DFT results

Crystal; Symmetry; Case; observed; Method; E_vac − E_CBM [eV]
Pb3SeTe2; Immm; (001)-oriented surface, film thickness 13.4 Å; -; GGA-PBE; 4.07
Ta2O5; Cmmm; (110)-oriented surface, film thickness 7.4 Å; Ta2O5 (phase not stated): electron affinity = 3.3 eV; GGA-PBEsol; 3.97
15R-ZnS; -; (11-20)-oriented surface, film thickness 5.8 Å; ZnS (phase not stated): electron affinity = 3.9 eV (300 K); DFT-LDA; 3.76
InBSb2; P3m1; (11-20)-oriented surface, film thickness 8.1 Å; -; DFT-LDA; 4.37